crystal, system, theory, remark, result
bare amorphous HfO2, "reaction Mo(PhEt)2 → Mo(PhEt)* + PhEt (Mo(PhEt)2 = bis(ethylbenzene)molybdenum), 1.19 nm² cell, gas at 10 Pa", transition-state theory on rev-vdW-DF2//r2SCAN+rVV10, this method missed its lab check on sticking probabilities; a higher saddle may lie on the way; a lower path may exist; an unconfirmed saddle; an upper limit; crowded by its periodic images; one patch of a glass that a learned potential made, "log10 of the net rate per site in s⁻¹ at 150 °C, ignoring competing reactions -7.9; log10 of the net rate per site in s⁻¹ at 250 °C, ignoring competing reactions -6.7; log10 of the net rate per site in s⁻¹ at 350 °C, ignoring competing reactions -6.0; log10 of the net rate per site in s⁻¹ at 450 °C, ignoring competing reactions -5.5"
bare W(110), "reaction [C8H17S]* + Hf(NMe2)4 → NMe2* + [C8H17S]Hf(NMe2)3 (Hf(NMe2)4 = tetrakis(dimethylamido)hafnium) at a full inhibitor layer of 1-octanethiol (bound by OctSH → C8H17S* + ½ H2; 6.1 per nm²), less one molecule per cell,, 1.48 nm² cell, gas at 10 Pa", transition-state theory on r2SCAN+rVV10, "not checked against measurements; an inhibitor lifts off the surface, over an unknown barrier; from a constrained structure, not a true saddle; the final products' energy is unknown; with estimated vibrations", "log10 of the net rate per site in s⁻¹ at 150 °C, ignoring competing reactions -73.6; log10 of the net rate per site in s⁻¹ at 250 °C, ignoring competing reactions -60.8; log10 of the net rate per site in s⁻¹ at 350 °C, ignoring competing reactions -52.1"
clean TiN(100) surface, "reaction Ru(EtCp)2 → C14H17Ru* + H* (by C-H scission, on the surface's metal atoms; Ru(EtCp)2 = bis(ethylcyclopentadienyl)ruthenium) at a full inhibitor layer of phenylphosphonic acid (bound by PhPO3H2 → PC6H6O3* + ½ H2; 4.5 per nm²), 1.78 nm² cell, gas at 10 Pa", transition-state theory on rev-vdW-DF2//r2SCAN+rVV10, "not checked against measurements; from a constrained structure, not a true saddle; its electronic state is in doubt; the final products' energy is unknown; with estimated vibrations", "log10 of the net rate per site in s⁻¹ at 150 °C, ignoring competing reactions -37.1; log10 of the net rate per site in s⁻¹ at 250 °C, ignoring competing reactions -30.2; log10 of the net rate per site in s⁻¹ at 350 °C, ignoring competing reactions -25.4"
amorphous SiO2 surface bearing 4.1 OH groups per nm², "reaction O-[C3H9Si]* + TiBr4 → O-TiBr3* + [C3H9Si]Br at a full inhibitor layer of (dimethylamino)trimethylsilane (bound by SiMe3(NMe2) + H* → SiC3H9* + C2H7N; 2.8 per nm²), less one molecule per cell,, 1.45 nm² cell, gas at 10 Pa", transition-state theory on ωB97M-V//r2SCAN+rVV10, not checked against measurements; one patch of a glass that a learned potential made; the slab has a lower form; with estimated vibrations, "log10 of the net rate per site in s⁻¹ at 250 °C, ignoring competing reactions -11.8; log10 of the net rate per site in s⁻¹ at 400 °C, ignoring competing reactions -9.2; log10 of the net rate per site in s⁻¹ at 550 °C, ignoring competing reactions -7.6"
bare ruthenium(0001), "reaction Co(CO)3(NO) → Co(CO)2(NO)* + CO*, 1.01 nm² cell, gas at 10 Pa", transition-state theory on r2SCAN+rVV10, "this method missed its lab check on sticking probabilities; the product can fall back, so it assumes a further step that takes 1 s; the saddle may be that of another motion", "log10 of the net rate per site in s⁻¹ at 150 °C, ignoring competing reactions 1.6; log10 of the net rate per site in s⁻¹ at 250 °C, ignoring competing reactions 1.5; log10 of the net rate per site in s⁻¹ at 350 °C, ignoring competing reactions 1.5; log10 of the net rate per site in s⁻¹ at 450 °C, ignoring competing reactions 1.5"